the reaction SiH(CH3)3* → SiH(CH3)2* + CH3* on Mo(110) precovered with 10.7 Si per nm², 1.12 nm² cell
functional: RPBE//rev-vdW-DF2
remark: the clean surface's value is doubtful; it binds differently on the clean surface
energy of the transition state less that on the clean surface, both relative to the gas: 0.17 eV

the reaction Ru(CH2CHCHCH2)(CO)3* → Ru(CO)3* + CH2CHCHCH2* on Ru(0001) precovered with 7.5 CO per nm², 1.59 nm² cell
functional: optB88-vdW//rev-vdW-DF2
remark: the same calculation in rev-vdW-DF2 missed its lab check on clean surfaces' barriers; the saddle has no imaginary mode on a rigid slab; it binds differently on the clean surface
energy of the transition state less that on the clean surface, both relative to the gas: 2.28 eV

reaction Rh(MeCp)(chd)* → Rh(cyclo[C(CH2)CHCHCHCH])(chd)* + H* on Rh(211) precovered with 7.9 NH per nm², 1.78 nm² cell, chd: 1,3-cyclohexadiene
functional: rev-vdW-DF2
remark: this method missed its lab check on clean surfaces' barriers; it binds differently on the clean surface
energy of the transition state less that on the clean surface, both relative to the gas: 3.20 eV